Co3Pt2Ni3 (P-4m2), +0.8% biaxial strain in the (001) plane by EAM (force field) -> volume 11.7 Å³/atom
ordered Sn0.5Ge0.5Se (P4mm, No. 99) by DFT-LDA -> volume 23.7 Å³/atom
ordered W0.5Mo0.5N (P-3m1, No. 164), -0.5% strain applied along the [0001] axis by optB88-vdW -> volume 10.2 Å³/atom
Ag3Zn3Ge2 (Pmm2), +0.8% biaxial strain in the (001) plane by r2SCAN meta-GGA -> volume 16.6 Å³/atom